Calculated properties

hexagonal ScAuGe in No. 186 was studied in HSE06+SOC, where its undoped Seebeck coefficient at room temperature in the density-of-states scattering model equals 113 μV K⁻¹, its undoped Seebeck coefficient at 600 K in the density-of-states scattering model equals 67 μV K⁻¹ and its undoped Seebeck coefficient at 900 K in the density-of-states scattering model equals 48 μV K⁻¹.